| crystal | space group | system | functional | result |
|---|---|---|---|---|
| CuIn | R-3m | at 10 GPa | DFT (PBE) | density of states within about 0.2 eV of the Fermi energy 0.346 states/eV per atom; mean Fermi velocity ⟨v_F⟩ 12.03 10⁵ m/s |
| CoCuMo6 | Pm-3 | - | MS2 | density of states within about 0.2 eV of the Fermi energy 1.205 states/eV per atom |
| C5PbSi4 | P3m1 | - | DFT (PBEsol) | density of states within about 0.2 eV of the Fermi energy 0.045 states/eV per atom |
| AuGa3 | Amm2 | +4.5% (001) biaxial strain | DFT (PBEsol) | density of states within about 0.2 eV of the Fermi energy 0.376 states/eV per atom; average in-plane stress (tensile positive) 2.473 GPa |
| Fe4Mn | I4/mmm | +2% (001) biaxial strain | SCAN | density of states within about 0.2 eV of the Fermi energy 0.747 states/eV per atom; near-E_F spin polarization -53.89 %; highest spin magnetic moment among all atomic sites 3.117 μ_B |
| ordered Cd0.5Zn0.5Te | I4/mcm | - | LDA (VWN) | density of states within about 0.2 eV of the Fermi energy 0.556 states/eV per atom |
| LaNi2P2 | I4/mmm | [110]–[001] shear strain: +1.2% | DFT (PBE) | density of states within about 0.2 eV of the Fermi energy 0.388 states/eV per atom; elastic strain energy 0.691 meV/atom; shear stress 1.186 GPa |
| GeIrRuSi | P4mm | - | LDA (VWN) | density of states within about 0.2 eV of the Fermi energy 0.475 states/eV per atom |
| Au3PdSn4 | P2/m | - | DFT (PBE) | density of states within about 0.2 eV of the Fermi energy 0.342 states/eV per atom |
| InBSb2 | P-4m2 | - | WC | density of states within about 0.2 eV of the Fermi energy 0.130 states/eV per atom |
| CNa6S | P-6m2 | - | SCAN | density of states within about 0.2 eV of the Fermi energy 0.191 states/eV per atom |
| AlCoRu | Cmcm | - | DFT (PBEsol) | density of states within about 0.2 eV of the Fermi energy 0.942 states/eV per atom; near-E_F spin polarization -15.97 %; highest spin magnetic moment among all atomic sites 1.494 μ_B |
| C3Hf2Nb4 | C2/m | - | DFT (PBE) | density of states within about 0.2 eV of the Fermi energy 0.630 states/eV per atom |
| ordered HgS0.5Te0.5 | R3m | +1.5% uniaxial deformation along [11-20] | DFT-LDA | density of states within about 0.2 eV of the Fermi energy 0.071 states/eV per atom; elastic strain energy 0.718 meV/atom; uniaxial tensile stress (negative in compression) 0.602 GPa |
| GeSi5Ta3 | Cm | - | DFT (PBE) | density of states within about 0.2 eV of the Fermi energy 0.281 states/eV per atom |
| C3GePb3Sn | Pm | +1% (100) biaxial strain | DFT (PBE) | density of states within about 0.2 eV of the Fermi energy 0.212 states/eV per atom; elastic strain energy 1.868 meV/atom; average in-plane stress (tensile positive) 1.328 GPa |